Calculated properties

Q: What does r2SCAN meta-GGA give for the Y-Rh-Ga compound Y₂Rh₂Ga (space group Immm)?
A: The C_abs/V of a small sphere in water (400–700 nm) is 15 μm²/μm³ and the C_abs/V of a small sphere in water (700–1350 nm) is 6.1 μm²/μm³.

Q: What does r2SCAN meta-GGA give for TaRhPt2 (space group I4/mmm)?
A: The C_abs/V of a small sphere in water (400–700 nm) is 6.9 μm²/μm³ and the C_abs/V of a small sphere in water (700–1350 nm) is 4.1 μm²/μm³.

Q: What does r2SCAN meta-GGA give for the Nb-Co-Ga compound NbCo₄Ga₃ (space group R3̄m)?
A: The C_abs/V of a small sphere in water (400–700 nm) is 9.7 μm²/μm³ and the C_abs/V of a small sphere in water (700–1350 nm) is 3.9 μm²/μm³.

Q: What does r2SCAN meta-GGA give for lanthanum rhodium palladium phosphide (LaRhPdP₂) (space group P4/nmm)?
A: The C_abs/V of a small sphere in water (400–700 nm) is 17 μm²/μm³ and the C_abs/V of a small sphere in water (700–1350 nm) is 7.9 μm²/μm³.

Task: estimate the r2SCAN meta-GGA result for PTeZr₂ (space group R3m).
Answer: C_abs/V of a small sphere in water (400–700 nm) 17 μm²/μm³ and C_abs/V of a small sphere in water (700–1350 nm) 7.7 μm²/μm³

Q: What does r2SCAN meta-GGA give for the Sr-Pt-Zn compound Sr₄PtZn₃ (space group Pmm2)?
A: The C_abs/V of a small sphere in water (400–700 nm) is 39 μm²/μm³ and the C_abs/V of a small sphere in water (700–1350 nm) is 6.7 μm²/μm³.

Task: estimate the r2SCAN meta-GGA result for AcAsHRu (space group P4/nmm).
Answer: C_abs/V of a small sphere in water (400–700 nm) 15 μm²/μm³ and C_abs/V of a small sphere in water (700–1350 nm) 6.7 μm²/μm³

Q: What does r2SCAN meta-GGA give for the Ca-Pd-Ga compound CaPdGa (space group Pbcm)?
A: The C_abs/V of a small sphere in water (400–700 nm) is 25 μm²/μm³ and the C_abs/V of a small sphere in water (700–1350 nm) is 4.8 μm²/μm³.